Simulation summary

According to PBEsol, Eu3Rh8B6 [Fmmm] has a ΔE(f → empty bands) in the Hubbard-I limit of 0.2 eV.